First-principles data

We ran DFT (r2SCAN) on HfMnB4 (P6/mmm) and found that its n(Hf 5d) per atom summed over filled states is 3.0, its occupied Hf 5d band center relative to the Fermi level is -4.43 eV, its n(Mn 3d) per atom summed over filled states is 5.6, its occupied Mn 3d band center relative to the Fermi level is -3.21 eV, its n(B 2p) per atom summed over filled states is 2.6 and its occupied B 2p band center relative to the Fermi level is -5.60 eV. We ran DFT (r2SCAN) on Cs2PbHgO4 (C2) and found that its n(Hg 5d) per atom summed over filled states is 9.7, its occupied Hg 5d band center relative to the valence band maximum is -5.24 eV, its n(O 2p) per atom summed over filled states is 5.0 and its occupied O 2p band center relative to the valence band maximum is -1.32 eV.